{"compound": "MoPt2Ag", "space_group": "P4/mmm", "system": "(110) facet, 3.9 Å thick film", "method": "HISS+SOC", "calculated energy gap [eV]": 0.00}